Simulation summary

thermal ALD of Ir on Ir(111) using Ir(hfac)(CO)2 followed by CH3OH, doses: 10 Pa for 2 s then 100 Pa for 10 s, with 5 s purges, hfac: hexafluoroacetylacetonate | a mean-field microkinetic model on rev-vdW-DF2 (worse than guessing on published processes) (remark: this model missed its lab check; the model has no sink for the precursor's carbon, so any that stays limits growth; no growth of Ir, with solid C favoured; that may be false, as this functional puts deposition too far uphill) | net Ir GPC at 100 °C 0.00 atoms/nm² | net Ir GPC at 200 °C 0.00 atoms/nm² | net Ir GPC at 300 °C 0.00 atoms/nm² | net Ir GPC at 400 °C 0.00 atoms/nm²